Simulation summary

Calculations on sphalerite ZnSe ((001) in-plane biaxial strain of +2%, no out-of-plane cell relaxation) with HSE06@PBE yield a calculated smallest direct gap of 2.149 eV. As measured, unstrained ZnSe (F-43m) has a band gap of 2.6 eV (0 K).
With PBE0@PBE, we obtain for rhombohedral CsSbF6 (R-3, no. 148) a calculated smallest direct gap of 8.444 eV.
Calculations on rhombohedral TlSbO3 (R-3, no. 148) with HSE06@PBE yield a calculated smallest direct gap of 3.266 eV.
Calculations on tetragonal GaYN2 (P-4m2, no. 115) with GW (G0W0@PBE) yield a calculated smallest direct gap of 2.604 eV.
Calculations on InBPSb (R3m) (+3% biaxial strain in the (0001) plane) with HSE06@PBE yield a calculated smallest direct gap of 0.980 eV.
With GW (G0W0@PBEsol), we obtain for GaAl2P2As (P3m1) (+2% biaxial strain in the (0001) plane) a calculated smallest direct gap of 2.031 eV.
Calculations on cooperite (PtS) (+1% [001] uniaxial strain) with hybrid DFT (HSE06) yield a calculated smallest direct gap of 1.764 eV. Measurements on unstrained PtS (P42/mmc) find a band gap of 0.64 eV (thermal gap).
Calculations on half-Heusler ZrPtGe (F-43m) (on the lattice of TiPtGe) with GW (G0W0@PBE) yield a calculated smallest direct gap of 2.543 eV.